Computed values

NbIr3 (#194) by PBEsol → average DOS within approximately ±0.4 eV of the Fermi level 0.408 states/eV per atom
NiAlGe (#216) by WC → average DOS within approximately ±0.2 eV of the Fermi level 0.343 states/eV per atom, average electron speed at the Fermi level 8.910 10⁵ m/s
CsLiTeBr5Cl (#1) by PBEsol → formation energy from the elements -1.1 eV/atom
GaBiS3 (P21/m) by vdW-DF3-opt1 (remark: doubtful: it relaxed to a cell whose proportions differ from the given one's by over 8%) → electron effective mass 0.81 m0
Hf2CSb (#166) by PBEsol → min. optical phonon freq. at Γ (imag. as negative) 88.97 cm⁻¹, ab-plane electron-phonon resistivity at room temperature 22.10 micro-ohm cm, phonon resistivity ρph parallel to c at room temperature 76.78 micro-ohm cm, electron-phonon interaction constant lambda 0.699, mean free path le of conduction electrons at room temperature 4.220 nm
CuZnHgBTe4 (#82) by r²SCAN (remark: without LO-TO splitting) → ω_max(Γ) 514 cm⁻¹
SnCd2Te3 (#40) by PET-OMat-S (machine-learned potential) → G_Hill 19.81 GPa, modulus of elasticity (Hill average) 51.51 GPa, Poisson's ratio (Hill) 0.300, longitudinal wave speed cL in a polycrystal 3.220 km s⁻¹, S-wave velocity of the polycrystalline material 1.722 km s⁻¹, θD^el 184.1 K
HfIn2 (#123) by HSE06 → cell volume per atom 24 Å³/atom
Ag2In (#63) by r²SCAN+rVV10 → cell volume per atom 19 Å³/atom
ScRh2In (#225) by r²SCAN → theoretical Eg 0.0 eV
Ca6ZrSe8 (#225), at 1 GPa by HSE06 → theoretical smallest direct gap 2.521 eV
Zr2CO (#166), at 6 GPa by MS0 → average DOS within approximately ±0.2 eV of the Fermi level 0.269 states/eV per atom, average electron speed at the Fermi level 6.899 10⁵ m/s
Zr3AlC (#221) by PBEsol (remark: without LO-TO splitting) → ω_max(Γ) 609 cm⁻¹
Au2SnIn (#225) by HSE06 (remark: doubtful: it includes the strain energy of another functional's geometry) → formation energy from the elements 0.0 eV/atom
K3Zn2F7 (I4/mmm) by HSE06 → theoretical smallest direct gap 7.988 eV
Ni6SnPb (Cmmm) by PET-OMat-S (machine-learned potential) → bulk modulus 151 GPa